Calculations on orthorhombic CsAgSe in #63 with HSE06 yield a calculated lowest direct bandgap of 3.02 eV.

Calculations on cubic Tl3Ti(AsO4)3 in #198 with HSE06 yield a calculated lowest direct bandgap of 3.41 eV.

Calculations on orthorhombic ZnGa2As2S in #44 with HSE06 yield a calculated lowest direct bandgap of 1.85 eV.

Calculations on rhombohedral Ba2YbAl2O6 in #166 with HSE06 yield a calculated lowest direct bandgap of 0.86 eV.

With PBE0, we obtain for trigonal LiCaPO4 in #159 a calculated lowest direct bandgap of 7.81 eV and a density of 2.86 g/cc.

Calculations on orthorhombic NaAlTe3 in #62 with HSE06 yield a calculated lowest direct bandgap of 1.77 eV.

Calculations on LiBiO2 in Iba2 with HSE06 yield a calculated lowest direct bandgap of 3.49 eV.

With HSE06+D3, we obtain for W15Te6Se14S10 in P-6 a calculated lowest direct bandgap of 0.86 eV, a calculated electronic band gap E_g with SOC included of 0.75 eV, a density of 9.30 g/cc and an energy relative to the most stable decomposition products of 38 meV per atom.